Simulation summary

We ran HISS on Fe4ZnGa3 (#166) ([1-100] axis strained uniaxially by -1.6%) and found that its density of electronic states g(E) within roughly 0.2 eV on either side of the Fermi level is 0.202 states/eV per atom, its spin polarization near the Fermi level is -19.37 % and its maximum site-projected spin moment is 2.730 μB.

We ran r²SCAN+D3(BJ) on C20H14N2S6 (#14) and found that its softest optical mode frequency at q = 0 (negative if unstable) is 29.37 cm^-1.

We ran HSEsol+SOC on NbMo4PtAl2 (Pm) and found that its theoretical energy gap is 0.00 eV.

We ran HSE06 hybrid DFT on LiCdPS4 (#82) and found that its enthalpy of formation is -0.72 eV per atom.

We ran r²SCAN-L on CsCl-type CoSi (#221) ((001) in-plane biaxial strain of -1.5%) and found that its mean atomic volume is 10.6 Å³ per atom.

When Ag2FeCuP2O8 (P-4) is calculated with PET-OMat-S (machine-learned potential) (remark: doubtful: it relaxed to a cell whose proportions differ from the given one's by over 8%), the softest optical mode frequency at q = 0 (negative if unstable) is 43.48 cm^-1.

When BaRh2Sn (#59) is calculated with OFR2 (remark: doubtful: it includes the strain energy of another functional's geometry), the relative total energy (R-3m phase taken as zero) is 24.39 meV per atom.

When Ir2TiCuAl2 (P4mm) is calculated with DFT (PBEsol), the mean atomic volume is 13.9 Å³ per atom.

When YAgSSe (#4) is calculated with mTASK, the electron effective mass m* is 0.40 m₀.

We ran MACE-MPA-0 (machine-learned potential) on CdPb4Te5 (I4/mmm) (remark: without LO-TO splitting) and found that its ω_max(Γ) is 129 cm^-1.

We ran vdW-DF-C09 on cubic inverse perovskite Sr3SiO and found that its Hill-averaged shear modulus GH is 43.88 GPa, its Young's modulus (Voigt–Reuss–Hill average) is 104.0 GPa, its elastic tensor component C11 is 117.8 GPa, its elastic tensor component C12 is 23.44 GPa, its elastic tensor component C44 is 41.80 GPa and its Poisson's ratio νH in the Hill approximation is 0.184.

We ran r²SCANh on Ag2HfWO6 (R3) and found that its theoretical Eg (direct) is 3.340 eV and its median of the optical transition energies is 7.803 eV.

When Zr4Rh4SbAs3 (#215) (ε = -2.25% along [001], all other strain components zero) is calculated with r2SCAN meta-GGA, the theoretical Eg (direct) is 1.392 eV.

When W2SnS6 (#156) is calculated with HSE06+D3(BJ) (remark: doubtful), the theoretical Eg (direct) is 2.084 eV.

We ran r2SCAN meta-GGA on Pt3Al5 (#65) (constrained to the Pt3Cu5 lattice) and found that its mean nearest-neighbor separation is 2.575 Å and its mean distance d_avg of the 12 nearest atoms from the Al site is 2.643 Å.

We ran HSE06+D3 on Al2GaS3 (#12) and found that its cell parameter a is 16.40 Å, its lattice constant b is 3.570 Å, its lattice constant c is 9.575 Å, its density is 2.708 g/cm³, its mean nearest-neighbor separation is 2.306 Å and its cell angle beta (conventional cell) is 105.9 °.

When UCo2In (Fm-3m) is calculated with DFT (PBEsol) (remark: doubtful), the density is 12.32 g/cm³.

When Ti2MoGe6 (#21) (constrained to the V2MoGe6 lattice) is calculated with DFT (PBEsol), the bulk modulus K is 182 GPa.

We ran DFT (PBEsol) on AgTlRuF6 (#216) and found that its spin polarization near the Fermi level is -100 % and its maximum site-projected spin moment is 1.487 μB.

We ran AM05 on B4SbAsP2 (#6) (remark: doubtful: the gap is so narrow that the bands may be inverted) and found that its electron effective mass m* is 0.31 m₀.

When Zr3TaIn2C2 (#156) is calculated with HSE06 hybrid DFT (remark: without LO-TO splitting), the ω_max(Γ) is 613 cm^-1.

When FeCoMn4 (#11) (constrained to the FeCoNi4 lattice) is calculated with r2SCAN meta-GGA (remark: doubtful), the mean nearest-neighbor separation is 2.442 Å and the mean distance d_avg of the 12 nearest atoms from the Mn site is 2.481 Å.

We ran DFT (PBEsol) on TaNi7 (#187) and found that its density is 11.01 g/cm³, its mean nearest-neighbor separation is 2.469 Å, its cell parameter a is 5.033 Å, its lattice constant c is 4.067 Å and its mean distance d_avg of the 12 nearest atoms from the Ta site is 2.523 Å.

When LaLuO3 (#156) ((11-20) in-plane biaxial strain of -1.6%) is calculated with r2SCAN meta-GGA, the orientationally averaged effective hole mass (harmonic average) is 1.230 m₀.

We ran TM on SrPtAg4 (#187) and found that its mean atomic volume is 20.3 Å³ per atom.

When MnIrCoAl (#129) is calculated with rVV10, the density of electronic states g(E) within roughly 0.2 eV on either side of the Fermi level is 0.693 states/eV per atom, the spin polarization near the Fermi level is 83.52 %, the Hill-averaged shear modulus GH is 87.07 GPa, the Young's modulus (Voigt–Reuss–Hill average) is 227.9 GPa, the elastic tensor component C11 is 345.6 GPa and the elastic tensor component C12 is 91.35 GPa.

We ran r2SCAN meta-GGA on Ti6NiAl (Pm-3) (+1% biaxial strain in the (001) plane) and found that its mean atomic volume is 15.9 Å³ per atom.

We ran DFT (PBEsol) on Hf2Pd2SiGe3 (#38) and found that its theoretical energy gap is 0.00 eV.

When Ni6Al5Ga (#65) is calculated with r²SCAN+rVV10, the enthalpy of formation is -0.62 eV per atom.

We ran SevenNet-l3i5 (machine-learned potential) on MnCoP (#189) and found that its enthalpy of formation is -0.63 eV per atom.

When CuAsSeTe (#166) is calculated with HSE06+D3(BJ), the theoretical Eg (direct) is 0.894 eV.

We ran DFT (PBEsol) on NiPSiO (#26) and found that its mean atomic volume is 14.3 Å³ per atom.